We ran r2SCAN+rVV10 on the reaction As-Se + NH3 → As-NH2 + H-Se of one molecule with one As-Se bond in a-As₂Se₃ (one site picked for a low TS, d(As–Se) = 2.46 Å, CN(attacked As) = 3 Se, CN(leaving Se) = 2 As, θ(As–Se–As) = 91°, pre-reactive complex) (remark: a learned potential made the glass) and found that its q_Bader(attacked As) is 0.50 e, its AIM charge on the departing selenium atom is -0.35 e, its AIM charge on the nitrogen atom from the reactant molecule is -1.22 e and its atoms-in-molecules (AIM) net charge of the transferred hydrogen is 0.40 e.